Calculated properties

Q: What does r2SCAN give for Rb2NaMg2H7 in I4/mmm?
A: The calculated energy gap is 3.75 eV.

Q: What does r2SCAN give for La6ScIn2 in C2/m?
A: The calculated energy gap is 0.00 eV.

Task: estimate the HSE06 result for Ta2NbSe4 in C2/m.
Answer: calculated energy gap 0.00 eV

Q: What does HSE06 give for Cs$_2$TlI$_3$ in Immm, orthorhombic?
A: The calculated energy gap is 4.13 eV.

Q: What does HSE06 give for Ni4Pt2O9 in P-3c1?
A: The calculated energy gap is 0.00 eV.

Q: What does HSE06 give for BaGdAgS3 in Cmcm?
A: The calculated energy gap is 2.51 eV.

Task: estimate the r2SCAN result for ScMgAu$_4$Zn$_2$ in R$\bar{3}$m, rhombohedral.
Answer: calculated energy gap 0.00 eV

Task: estimate the HSE06 result for Gd$_3$YV$_4$O$_{16}$ in C222, orthorhombic.
Answer: calculated energy gap 4.50 eV